compound & symmetry & theory & result \\
\hline
Cs2CeFe2O6 & R-3m & r2SCAN+U & minimum iron–oxygen bond distance d$_{min}$ 1.80 angstrom; minimum cerium–oxygen bond distance d$_{min}$ 2.26 angstrom; minimum cesium–oxygen bond distance d$_{min}$ 3.19 angstrom \\
orthorhombic Pd$_2$InSn & Imma, #74 & DFT-r2SCAN & minimum palladium–tin bond distance d$_{min}$ 2.69 angstrom; minimum palladium–indium bond distance d$_{min}$ 2.73 angstrom \\
monoclinic Na$_2$Fe$_3$F$_8$ & C2/m, #12 & r2SCAN+U & minimum iron–fluorine bond distance d$_{min}$ 2.03 angstrom; minimum sodium–fluorine bond distance d$_{min}$ 2.23 angstrom \\
cubic ScRhIr$_6$ & Fm$\bar{3}$m, #225 & DFT-r2SCAN & minimum rhodium–iridium bond distance d$_{min}$ 2.74 angstrom; minimum scandium–iridium bond distance d$_{min}$ 2.74 angstrom \\